Crystal & Symmetry & Case & Theory & Remark & Result \\
\hline
reaction HfCp2Cl2* → HfCpCl2* + (Cp)* on Si-terminated HfSi(210) (axes b < c < a) & - & - & r2SCAN+rVV10//rev-vdW-DF2 & this method puts whole depositions too far uphill & reaction energy (each species adsorbed separately) -0.79 eV \\
MgZn$_3$Se$_4$ & P$\bar{4}$3m & Au incorporated on the Zn sublattice (Au$_{\mathrm{Zn}}$), an ordered alloy & DD-RSH-CAM & a lower state may be missing; this method missed its lab check on levels & zero phonon line (electron capture at charge 0) 2.23 eV; relaxation energy (electron capture at charge 0) 0.27 eV; mean phonon energy (electron capture at charge 0) 24 meV; lower bound on the Huang Rhys factor (electron capture at charge 0) 11.1; classical barrier to nonradiative capture (electron capture at charge 0) 3.58 eV; emission peak if radiative (electron capture at charge 0) 1.96 eV \\
initially bare α-MoO3(010), after replacing 7.0 O per nm² by S & - & 1.29 nm² cell & r2SCAN+rVV10 & from a provisional projection; the slab may be too thin & mean ICOHP of the intact back bonds to O before the modification (surface Mo bonded to 1 S of the added atoms) -5.58 eV; mean ICOHP of the intact back bonds to O after the modification (surface Mo bonded to 1 S of the added atoms) -5.72 eV \\
bare Si$_{0.25}$Ge$_{0.75}$(001)-2×1 & - & band of the Si-H stretch of SiH3 bonded to Si (the higher in wavenumber of 2 such; one mode per cell) at the reacting site after the step Si2H6(g) → Si2H5* + H* (at the two atoms of one dimer (bare Si and bare Si)), 2.5 nm² cell & rev-vdW-DF2 & not checked against measurements; the product may have lower forms & infrared intensity (per cell, field normal to the surface) 4.0 km/mol \\